Computed values

CrB-type YGe
functional: optB88-vdW
lowest zone-center optical phonon frequency (negative if imaginary): 92.18 1/cm

rock-salt TiN in Fm-3m, +1.5% biaxial strain in the (001) plane, other dimensions held
functional: r²SCAN
resistivity–mean free path product in the basal plane: 6.201 10⁻¹⁶ Ω m²
product of resistivity and electron mean free path along the c direction: 6.057 10⁻¹⁶ Ω m²
E(ε) − E(0): 9.690 meV per atom
average in-plane stress (σxx + σyy)/2 (tensile > 0): 10.35 GPa

ordered CoNiGe₀.₅Si₀.₅ in P4mm, #99
functional: MACE-MPA-0 (machine-learned potential)
volume per atom: 11.7 Å³/atom

ordered MgS₀.₂₅Te₀.₇₅ in R3m, #160
functional: r²SCAN
conduction-band effective mass: 0.26 m₀

Zr₄N in Pm-3m, #221
functional: r²SCAN
remark: without LO-TO splitting
maximum zone-center phonon frequency (no LO-TO splitting): 464 1/cm

TiNb2 in Fd-3m, on the lattice of TiW2
functional: PBEsol
remark: doubtful
bulk resistivity at room temperature: 63.7 μΩ cm

MgCu2SiTe3Se in Cm
functional: HSE06
volume per atom: 26.5 Å³/atom

Ba2BeAs2 in Cmc21
functional: PET-MAD-S 1.6 (machine-learned potential)
elastic Debye temperature θD: 222.5 K

ZnBe₃S₃Se in R3m, #160
functional: PET-MAD-S 1.6+D3(BJ) (machine-learned potential)
ΔHf: -1.10 eV/atom

PtCd2 in Fm-3m
functional: SCAN
volume per atom: 21.1 Å³/atom

ordered PdSe₀.₅S₁.₅ in P-3m1, #164
functional: LDA
remark: doubtful: it includes the strain energy of another functional's geometry
enthalpy of mixing ΔH_mix from the P-3m1 end members PdSe₂ and PdS₂: -0.821 meV per atom

ordered TiS₀.₅Se₀.₅Te in P3m1, #156
functional: rVV10
volume per atom: 24.9 Å³/atom